First-principles data

When gaseous GaCl2(iPr-amd) (name: dichloro(N,N'-diisopropylacetamidinato)gallium) is calculated with B2GP-PLYP-D3(BJ)//ωB97X-D3(BJ) (remark: not checked against measurements), the vertical IP is 8.39 eV, the adiabatic ionization energy is 8.06 eV, the AEA is 0.21 eV and the vertical electron detachment energy of the anion is 2.08 eV.

We ran B2GP-PLYP-D3(BJ)//ωB97X-D3(BJ) on gaseous CrO2(OEt)2 (name: diethoxodioxochromium) (remark: not checked against measurements; the double hybrid and the other functionals disagree; spin-contaminated) and found that its vertical IP is 13.33 eV, its AEA is 1.15 eV and its vertical electron detachment energy of the anion is 1.50 eV.

When gaseous W(CO)4(NCMe) (name: (acetonitrile)tetracarbonyltungsten) is calculated with r2SCAN-D4//ωB97X-D3(BJ) (remark: not checked against measurements), the vertical IP is 7.98 eV, the adiabatic ionization energy is 7.35 eV, the electron affinity at the fixed neutral geometry is 1.00 eV and the vertical electron detachment energy of the anion is 2.20 eV.

We ran B2GP-PLYP-D3(BJ)//ωB97X-D3(BJ) on gaseous Cr(CO)4(PH3) (name: tetracarbonyl(phosphine)chromium) (remark: not checked against measurements; the double hybrid and the other functionals disagree; this method's vertical and adiabatic electronic energies are in an impossible order, so at least one is poor) and found that its vertical IP is 8.47 eV.